Calculated properties

DFT-HSE06 gives the (010) surface of Sc2InN3 (Immm) (9.2 Å film) an electron affinity of 2.15 eV. DFT-PBEsol predicts that monoclinic GaAl2Sb3(010) (Cm) (t_film = 19.6 Å) has an electron affinity of 4.21 eV. HSE06@PBE predicts that orthorhombic SnGeO4(100) (Pmn21) (t_film = 4.6 Å) has an electron affinity of 6.67 eV. DFT-r2SCAN gives the (11-20) surface of Sn2GeSeTe2 (P3m1) (4.3 Å film) an electron affinity of 3.81 eV. DFT-HSE06 predicts that a 2D sheet of monoclinic MgCdCl4 (C2/m) (1 monolayer) has an electron affinity of 3.22 eV. DFT (LDA) predicts that pyrite-type zinc disulfide(001) (t_film = 12.0 Å) has an electron affinity of 4.16 eV. vdW-DF-C09 predicts that a 2D sheet of trigonal Ga2SeS (P-3m1) (N = 4 layers) has an electron affinity of 4.01 eV. DFT-PBEsol gives the (010) surface of Cu2InAlO4 (C2/m) (4.6 Å film) an electron affinity of 4.27 eV. DFT-PBEsol predicts that a sheet of Si4H (with Br for the outermost H) has an electron affinity of 4.62 eV. DFT-r2SCAN gives rhombohedral silver cobaltite(11-20) (R-3m) (t_film = 5.7 Å) an electron affinity of 4.28 eV. r2SCAN+D3(BJ) gives a 2D sheet of monoclinic Sn3S4Se2 (C2/m) (N = 2 layers) an electron affinity of 5.22 eV. DFT (LDA) predicts that a 2D sheet of monoclinic In3GaSe3S (Pm) (N = 2 layers) has an electron affinity of 4.74 eV.